Computed values

La<sub>2</sub>Ni<sub>3</sub>IrGe<sub>4</sub> (space group Cmm2, No. 35) was studied in r2SCAN meta-GGA, where its electronic DOS in a window of about ±0.4 eV centered on the Fermi energy equals 0.637 states/eV per atom.

An Ag dopant on a Pd site in LaPdP (space group P6<sub>3</sub>/mmc, No. 194) (1 out of 8) was studied in HSE06 hybrid DFT (remark: doubtful), where its electronic DOS in a window of about ±0.4 eV centered on the Fermi energy equals 0.419 states/eV per atom.